First-principles data

## NiPtSi2 [Pmc2_1], Cu atom occupying a Ni lattice site, sublattice concentration 1/8
DFT-PBE results
substitutional energy: 1.4 eV

## ordered Sb2S1.5Se1.5 [Pmn2_1], nanosheet, 1L
PBE+D3(BJ) results
harmonic mean of the directional hole effective masses: 0.405 mₑ

## Cs4FN(010) [C2/m], 6.8 Å thick film
DFT-PBE results
DOS within ~0.2 eV of EF: 0.972 states/eV per atom

## AsGa2N [P3m1], neutral As-site vacancy, 36 atoms/cell
DFT-PBE results
DOS within ~0.4 eV of EF: 0.138 states/eV per atom